DFT results

When Ge substituting for Ga (next to 6 Ga, 3 Nb and 3 V) in Nb3VGa2C2 [P3m1] (1 in 8) is calculated with HISS, the density of states within about 0.4 eV of the Fermi level is 0.327 states/eV per atom.

We ran HSEsol on Ta3AlC2 [P63/mmc] and found that its density of states within about 0.4 eV of the Fermi level is 0.121 states/eV per atom.

When Mg substituting for W in hexagonal WC (6.25% Mg) is calculated with PBEsol, the density of states within about 0.4 eV of the Fermi level is 0.304 states/eV per atom.

When a neutral W-on-Ti antisite (next to 8 Ti and 6 W) in Ti3W5 [C2/m] (24-atom cell) is calculated with r²SCAN+SOC, the density of states within about 0.4 eV of the Fermi level is 0.876 states/eV per atom.

We ran MN15-L on Pd substituting for Ag (next to 9 Ag and 3 Cu) in trigonal CoAg$_4$Cu$_3$ [P3m1] (25% Pd) and found that its density of states within about 0.4 eV of the Fermi level is 0.434 states/eV per atom, its spin polarisation near the Fermi level is -32.25 %, its net spin moment of the cell is 1.948 μB and its largest spin moment on one atom is 2.196 μB.

We ran M06-SX on rock-salt ScS and found that its density of states within about 0.4 eV of the Fermi level is 0.401 states/eV per atom.

We ran HISS on Br substituting for B in YB6 [Pm-3m] (1 in 24) and found that its density of states within about 0.4 eV of the Fermi level is 0.046 states/eV per atom.

We ran optPBE-vdW on tetragonal VCo$_9$Al$_2$ [P4/mmm] (remark: doubtful) and found that its density of states within about 0.4 eV of the Fermi level is 1.391 states/eV per atom, its spin polarisation near the Fermi level is -59.06 % and its largest spin moment on one atom is 1.300 μB.

When W substituting for Hf in HfCoGe2 [P4/nmm] (1 in 8) is calculated with rev-vdW-DF2, the density of states within about 0.4 eV of the Fermi level is 0.552 states/eV per atom.

When Pd substituting for Pt in V6PtIn [Pm-3] (1 in 4) is calculated with SCAN+rVV10, the density of states within about 0.4 eV of the Fermi level is 1.149 states/eV per atom.

We ran PBEsol on a neutral H interstitial in Sc2Pd2Ge3 [P21/m] (28-atom cell) and found that its density of states within about 0.4 eV of the Fermi level is 0.429 states/eV per atom.

When Ge substituting for As in tetragonal Sc$_2$Pt$_8$As [P4/mmm] (1 in 4) is calculated with HSEsol, the density of states within about 0.4 eV of the Fermi level is 0.323 states/eV per atom.

We ran OFR2 on a neutral Sc vacancy in Sc2CoSi2 [P4/mbm] (30-atom cell) and found that its density of states within about 0.4 eV of the Fermi level is 0.691 states/eV per atom.

When Bi substituting for Ge in Ni9Ge2As [P4/mmm] (1 in 8) is calculated with optB88-vdW (remark: doubtful: the average over energy may be far from the value at the Fermi level itself, and can even change the other way), the density of states within about 0.4 eV of the Fermi level is 0.665 states/eV per atom.

We ran PBEsol on A15 Nb$_3$Si [Pm$\bar{3}$n] and found that its density of states within about 0.4 eV of the Fermi level is 1.078 states/eV per atom.

We ran WC on a neutral vacant Sc site (3-fold site) in rhombohedral Sc$_4$SeS$_2$ [R$\bar{3}$m] (28-atom cell) and found that its density of states within about 0.4 eV of the Fermi level is 0.679 states/eV per atom.